At the r²SCAN+rVV10 level, Rb2SeBr2Cl4 in I4/mmm shows an electron DOS mass m$_{de}$ of 1.2 m0, an effective DOS N$_{c}$ (T = 300 K) of 3.4e+19 per cm³, an energy difference between the first and second conduction bands of 1.13 eV, an effective mass of a hole (m*$_{h}$) of 1.5 m0, a m*$_{DOS}$,h of 1.7 m0 and a N$_{v}$ at 300 K of 5.7e+19 per cm³.
At the r²SCAN+rVV10 level, C12H10N2 in Pc shows an electron DOS mass m$_{de}$ of 2.0 m0, an effective DOS N$_{c}$ (T = 300 K) of 7.2e+19 per cm³, an energy difference between the first and second conduction bands of 0.00 eV, an effective mass of a hole (m*$_{h}$) of 4.5 m0, a m*$_{DOS}$,h of 4.3 m0 and a N$_{v}$ at 300 K of 2.2e+20 per cm³.
At the r2SCAN level, NaLi$_{2}$VS$_{4}$ in I$\bar{4}$2m shows an electron DOS mass m$_{de}$ of 2.8 m0, an effective DOS N$_{c}$ (T = 300 K) of 1.2e+20 per cm³, an energy difference between the first and second conduction bands of 0.00 eV, an effective mass of a hole (m*$_{h}$) of 1.7 m0, a m*$_{DOS}$,h of 2.6 m0 and a N$_{v}$ at 300 K of 1e+20 per cm³.
According to r²SCAN+rVV10, K$_{3}$AgU$_{3}$S$_{8}$ in R$\bar{3}$m has an electron DOS mass m$_{de}$ of 7.0 m0, an effective DOS N$_{c}$ (T = 300 K) of 4.6e+20 per cm³, a ΔE to next CB (same spin) of 0.00 eV, an exchange splitting between the conduction band minima of the two spin channels of 0.87 eV, an effective mass of a hole (m*$_{h}$) of 5.2 m0 and a m*$_{DOS}$,h of 6.8 m0.
At the r2SCAN level, Pm$_{2}$TbYN$_{4}$ in P2/m shows an electron DOS mass m$_{de}$ of 0.48 m0, an effective DOS N$_{c}$ (T = 300 K) of 8.3e+18 per cm³, an energy difference between the first and second conduction bands of 0.00 eV, an effective mass of a hole (m*$_{h}$) of 0.50 m0, a m*$_{DOS}$,h of 1.0 m0 and a N$_{v}$ at 300 K of 2.5e+19 per cm³.
According to r2SCAN, Er$_{2}$Ti$_{2}$O$_{5}$S$_{2}$ in I4/mmm has an electron DOS mass m$_{de}$ of 2.1 m0, an effective DOS N$_{c}$ (T = 300 K) of 7.7e+19 per cm³, an energy difference between the first and second conduction bands of 0.02 eV, an effective mass of a hole (m*$_{h}$) of 0.79 m0, a m*$_{DOS}$,h of 2.5 m0 and a N$_{v}$ at 300 K of 9.8e+19 per cm³.
At the r2SCAN level, ZnScGaO$_{4}$ in R3m shows an electron DOS mass m$_{de}$ of 0.37 m0, an effective DOS N$_{c}$ (T = 300 K) of 5.6e+18 per cm³, an energy difference between the first and second conduction bands of 1.93 eV, an effective mass of a hole (m*$_{h}$) of 2.5 m0, a m*$_{DOS}$,h of 6.3 m0 and a N$_{v}$ at 300 K of 3.9e+20 per cm³.
At the r2SCAN level, Cs$_{2}$SrThO$_{4}$ in P2/m shows an electron DOS mass m$_{de}$ of 0.72 m0, an effective DOS N$_{c}$ (T = 300 K) of 1.5e+19 per cm³, an energy difference between the first and second conduction bands of 0.17 eV, an effective mass of a hole (m*$_{h}$) of 1.6 m0, a m*$_{DOS}$,h of 3.3 m0 and a N$_{v}$ at 300 K of 1.5e+20 per cm³.
According to r²SCAN+rVV10, KLaSiS$_{4}$ in P2$_{1}$ has an electron DOS mass m$_{de}$ of 2.2 m0, an effective DOS N$_{c}$ (T = 300 K) of 8.1e+19 per cm³, an energy difference between the first and second conduction bands of 0.38 eV, an effective mass of a hole (m*$_{h}$) of 0.90 m0, a m*$_{DOS}$,h of 3.1 m0 and a N$_{v}$ at 300 K of 1.4e+20 per cm³.
According to r²SCAN+rVV10, RbCuAu$_{2}$S$_{2}$ in C2/m has an electron DOS mass m$_{de}$ of 0.54 m0, an effective DOS N$_{c}$ (T = 300 K) of 1e+19 per cm³, an energy difference between the first and second conduction bands of 1.08 eV, an effective mass of a hole (m*$_{h}$) of 0.53 m0, a m*$_{DOS}$,h of 0.55 m0 and a N$_{v}$ at 300 K of 1e+19 per cm³.
At the r2SCAN level, LiP7 in I41/acd shows an electron DOS mass m$_{de}$ of 5.9 m0, an effective DOS N$_{c}$ (T = 300 K) of 3.6e+20 per cm³, an energy difference between the first and second conduction bands of 0.00 eV, an effective mass of a hole (m*$_{h}$) of 2.6 m0, a m*$_{DOS}$,h of 4.8 m0 and a N$_{v}$ at 300 K of 2.7e+20 per cm³.
According to r²SCAN+U, CuNiF$_{5}$ in Immm has an electron DOS mass m$_{de}$ of 13 m0, an effective DOS N$_{c}$ (T = 300 K) of 1.2e+21 per cm³, a ΔE to next CB (same spin) of 0.05 eV, an effective mass of a hole (m*$_{h}$) of 6.5 m0, a m*$_{DOS}$,h of 10 m0 and a N$_{v}$ at 300 K of 8.2e+20 per cm³.
According to r2SCAN, Na$_{4}$P$_{2}$O$_{7}$ in P2$_{1}$2$_{1}$2$_{1}$ has an electron DOS mass m$_{de}$ of 0.55 m0, an effective DOS N$_{c}$ (T = 300 K) of 1e+19 per cm³, an energy difference between the first and second conduction bands of 0.62 eV, an effective mass of a hole (m*$_{h}$) of 24 m0, a m*$_{DOS}$,h of 24 m0 and a N$_{v}$ at 300 K of 3e+21 per cm³.
According to r2SCAN, K3Zn2F7 in I4/mmm has an electron DOS mass m$_{de}$ of 0.51 m0, an effective DOS N$_{c}$ (T = 300 K) of 9.2e+18 per cm³, an energy difference between the first and second conduction bands of 1.50 eV, an effective mass of a hole (m*$_{h}$) of 1.6 m0, a m*$_{DOS}$,h of 4.2 m0 and a N$_{v}$ at 300 K of 2.2e+20 per cm³.
At the r2SCAN level, BaSnO$_{2}$ in P2$_{1}$/c shows an electron DOS mass m$_{de}$ of 0.80 m0, an effective DOS N$_{c}$ (T = 300 K) of 1.8e+19 per cm³, an energy difference between the first and second conduction bands of 0.57 eV, an effective mass of a hole (m*$_{h}$) of 0.90 m0, a m*$_{DOS}$,h of 1.7 m0 and a N$_{v}$ at 300 K of 5.8e+19 per cm³.
At the r2SCAN level, Ba$_{2}$Ca(PO$_{4}$)$_{2}$ in C2/m shows an electron DOS mass m$_{de}$ of 0.70 m0, an effective DOS N$_{c}$ (T = 300 K) of 1.5e+19 per cm³, an energy difference between the first and second conduction bands of 1.96 eV, an effective mass of a hole (m*$_{h}$) of 6.0 m0, a m*$_{DOS}$,h of 7.5 m0 and a N$_{v}$ at 300 K of 5.2e+20 per cm³.
According to r2SCAN, Bi$_{5}$CuS$_{8}$ in C2 has an electron DOS mass m$_{de}$ of 0.48 m0, an effective DOS N$_{c}$ (T = 300 K) of 8.3e+18 per cm³, an energy difference between the first and second conduction bands of 0.63 eV, an effective mass of a hole (m*$_{h}$) of 0.73 m0, a m*$_{DOS}$,h of 1.4 m0 and a N$_{v}$ at 300 K of 4.1e+19 per cm³.
At the r²SCAN+rVV10 level, L-cysteine form I (C$_{3}$H$_{7}$NO$_{2}$S) shows an electron DOS mass m$_{de}$ of 4.8 m0, an effective DOS N$_{c}$ (T = 300 K) of 2.7e+20 per cm³, an energy difference between the first and second conduction bands of 0.00 eV, an effective mass of a hole (m*$_{h}$) of 12 m0, a m*$_{DOS}$,h of 16 m0 and a N$_{v}$ at 300 K of 1.6e+21 per cm³.
According to r2SCAN, Ba3Al4O9 in P-1 has an electron DOS mass m$_{de}$ of 0.46 m0, an effective DOS N$_{c}$ (T = 300 K) of 7.8e+18 per cm³, an energy difference between the first and second conduction bands of 0.81 eV, an effective mass of a hole (m*$_{h}$) of 11 m0, a m*$_{DOS}$,h of 9.5 m0 and a N$_{v}$ at 300 K of 7.4e+20 per cm³.
At the r2SCAN level, Er2ZrS5 in Pnma shows an electron DOS mass m$_{de}$ of 1.0 m0, an effective DOS N$_{c}$ (T = 300 K) of 2.5e+19 per cm³, an energy difference between the first and second conduction bands of 0.25 eV, an effective mass of a hole (m*$_{h}$) of 0.72 m0, a m*$_{DOS}$,h of 0.69 m0 and a N$_{v}$ at 300 K of 1.4e+19 per cm³.
At the r²SCAN+rVV10 level, C14H7ClN4O5 in P-1 shows an electron DOS mass m$_{de}$ of 9.8 m0, an effective DOS N$_{c}$ (T = 300 K) of 7.8e+20 per cm³, an energy difference between the first and second conduction bands of 0.00 eV, an effective mass of a hole (m*$_{h}$) of 20 m0, a m*$_{DOS}$,h of 11 m0 and a N$_{v}$ at 300 K of 8.6e+20 per cm³.
According to r²SCAN+U, Sr2ErMoO6 in P21/c has an electron DOS mass m$_{de}$ of 1.0 m0, an effective DOS N$_{c}$ (T = 300 K) of 2.6e+19 per cm³, a ΔE to next CB (same spin) of 0.00 eV, an exchange splitting between the conduction band minima of the two spin channels of 0.54 eV, an effective mass of a hole (m*$_{h}$) of 3.9 m0 and a m*$_{DOS}$,h of 3.3 m0.
According to r2SCAN, mcbirneyite (copper(II) orthovanadate) has an electron DOS mass m$_{de}$ of 9.9 m0, an effective DOS N$_{c}$ (T = 300 K) of 7.8e+20 per cm³, a ΔE to next CB (same spin) of 0.01 eV, an effective mass of a hole (m*$_{h}$) of 6.7 m0, a m*$_{DOS}$,h of 7.9 m0 and a N$_{v}$ at 300 K of 5.6e+20 per cm³.
At the r²SCAN+U level, KFeBP2O8(OH) in P2_1/c shows an electron DOS mass m$_{de}$ of 30 m0, an effective DOS N$_{c}$ (T = 300 K) of 4.2e+21 per cm³, a ΔE to next CB (same spin) of 0.01 eV, an effective mass of a hole (m*$_{h}$) of 9.7 m0, a m*$_{DOS}$,h of 10 m0 and a N$_{v}$ at 300 K of 8.2e+20 per cm³.
At the r2SCAN level, CdZn4Se5 in R3m shows an electron DOS mass m$_{de}$ of 0.12 m0, an effective DOS N$_{c}$ (T = 300 K) of 1.1e+18 per cm³, an energy difference between the first and second conduction bands of 1.07 eV, an effective mass of a hole (m*$_{h}$) of 1.1 m0, a m*$_{DOS}$,h of 2.1 m0 and a N$_{v}$ at 300 K of 7.7e+19 per cm³.
According to r²SCAN+rVV10, Rb$_{2}$InNpBr$_{6}$ in P2$_{1}$/c has an electron DOS mass m$_{de}$ of 16 m0, an effective DOS N$_{c}$ (T = 300 K) of 1.6e+21 per cm³, a ΔE to next CB (same spin) of 0.00 eV, an exchange splitting between the conduction band minima of the two spin channels of 0.76 eV, an effective mass of a hole (m*$_{h}$) of 3.7 m0 and a m*$_{DOS}$,h of 2.5 m0.
According to r2SCAN, HgZnS$_{2}$ in Pmn2$_{1}$ has an electron DOS mass m$_{de}$ of 0.12 m0, an effective DOS N$_{c}$ (T = 300 K) of 1e+18 per cm³, an energy difference between the first and second conduction bands of 1.95 eV, an effective mass of a hole (m*$_{h}$) of 0.68 m0, a m*$_{DOS}$,h of 1.5 m0 and a N$_{v}$ at 300 K of 4.8e+19 per cm³.
At the r2SCAN level, Ba$_{3}$MoO$_{6}$ in R$\bar{3}$ shows an electron DOS mass m$_{de}$ of 3.1 m0, an effective DOS N$_{c}$ (T = 300 K) of 1.3e+20 per cm³, an energy difference between the first and second conduction bands of 0.11 eV, an effective mass of a hole (m*$_{h}$) of 8.4 m0, a m*$_{DOS}$,h of 15 m0 and a N$_{v}$ at 300 K of 1.5e+21 per cm³.
According to r²SCAN+rVV10, KTbS$_{2}$ in R$\bar{3}$m has an electron DOS mass m$_{de}$ of 1.4 m0, an effective DOS N$_{c}$ (T = 300 K) of 4e+19 per cm³, an energy difference between the first and second conduction bands of 2.61 eV, an effective mass of a hole (m*$_{h}$) of 0.85 m0, a m*$_{DOS}$,h of 1.7 m0 and a N$_{v}$ at 300 K of 5.4e+19 per cm³.
According to r²SCAN+rVV10, SrTe3 in P-421m has an electron DOS mass m$_{de}$ of 0.63 m0, an effective DOS N$_{c}$ (T = 300 K) of 1.3e+19 per cm³, an energy difference between the first and second conduction bands of 0.34 eV, an effective mass of a hole (m*$_{h}$) of 0.68 m0, a m*$_{DOS}$,h of 0.75 m0 and a N$_{v}$ at 300 K of 1.6e+19 per cm³.
At the r2SCAN level, LiPaNS in R-3m shows an electron DOS mass m$_{de}$ of 7.9 m0, an effective DOS N$_{c}$ (T = 300 K) of 5.6e+20 per cm³, a ΔE to next CB (same spin) of 0.13 eV, an effective mass of a hole (m*$_{h}$) of 9.2 m0, a m*$_{DOS}$,h of 17 m0 and a N$_{v}$ at 300 K of 1.8e+21 per cm³.
At the r²SCAN+rVV10 level, K$_{2}$NpO$_{2}$Cl$_{4}$ in C2/m shows an electron DOS mass m$_{de}$ of 10 m0, an effective DOS N$_{c}$ (T = 300 K) of 8e+20 per cm³, a ΔE to next CB (same spin) of 0.03 eV, an exchange splitting between the conduction band minima of the two spin channels of 0.48 eV, a m*$_{DOS}$,h of 26 m0 and a N$_{v}$ at 300 K of 3.3e+21 per cm³.